LuCsAsBr (space group P6̄m2, No. 187), neutral point defect Vac_Br, 32-atom cell / AM05 / calculated highest occupied to lowest unoccupied eigenvalue gap: 0.000 eV
Ge₂BiSbSe₅ (space group Cm, No. 8) / SevenNet-0 (machine-learned potential) / mean atomic volume: 28.4 A^3/atom
BiAgS (space group Pnma, No. 62), (010) slab, 8.8 Å film / vdW-DF (remark: doubtful: it includes the strain energy of another functional's geometry) / γ_surf: 0.36 J m-2
GaInSeTe (space group R3m, No. 160), point defect Sb_Te, 1 in 7 / r²SCAN+D3(BJ)-ATM+SOC (remark: doubtful: it includes the strain energy of another functional's geometry) / substitution energy: 1.20 eV